First-principles data

alpha-ZrNBr, two-dimensional crystal, 2 layers by PBE+D2 => ionization energy 6.40 eV
rhombohedral NaYS2(11-20) (R-3m), 3.9 Å film by HSE06@PBE => ionization energy 6.30 eV
monoclinic ordered Ga0.2Al0.8As(0 1 0) (Cm), 6.0 Å film by DFT-PBE => ionization energy 5.32 eV
WTe2, two-dimensional crystal by DFT-HSE06 => ionization energy 4.92 eV
zinc-blende InSb(1 1 0), 4.7 Å film by HSE03 => ionization energy 5.11 eV; vs measured: ionisation energy 4.77 eV (single crystal, (110) face, photoelectric threshold)
orthorhombic BaH2(1 0 0), 9.9 Å film by DFT-r2SCAN => ionization energy 4.95 eV
orthorhombic LaSO(1 1 0) (Cmce), 5.4 Å film by revTPSS => ionization energy 3.97 eV
ordered GeAs0.5P0.5, two-dimensional crystal by PBE0@PBE => ionization energy 6.10 eV
M'-YTaO4 (P2/c), (010) surface, 5.5 Å film by DFT (LDA) => ionization energy 7.78 eV
Janus SnSSe (P3m1), sheet, 2 layers by PBE+D3(BJ) (remark: doubtful) => ionization energy 6.36 eV
rhombohedral Al2NP(11-20) (R3m), 5.2 Å film by DFT-PBE => ionization energy 5.19 eV
ZrTiSn2S8 (P2), sheet, 1 layer by PBE+D3(BJ) => ionization energy 6.57 eV